Simulation summary

DFT-LDA predicts that TiPtS3Se (space group P3m1) (remark: doubtful: the gap is so narrow that the bands may be crossed or inverted) has a calculated smallest direct gap of 0.180 eV.
MN12-SX predicts that SrMg2N2 (space group P-3m1) (+1.5% strain along [1-100], no Poisson relaxation) has a calculated smallest direct gap of 3.016 eV.